Simulation summary

## amorphous InGaZnO4, Ga atom (bonded to 5 O; to 4 O without the defect; 3.93 Å from the defect) at interstitial H (charge -1; as a hydroxyl; nearest metals Zn at 2.2 Å, Ga at 2.4 Å, Ga at 2.6 Å, In at 2.7 Å and Ga at 3.1 Å)
HSE06 on r²SCAN geometries results
remark: such values missed their lab check; a learned potential made the glass; the structure isn't a minimum in HSE06; metals trap two of the electrons, and in HSE06 such forms are almost never as stable as charge +1; includes a lasting rearrangement of the glass
C_Q(⁷¹Ga): -12.3 MHz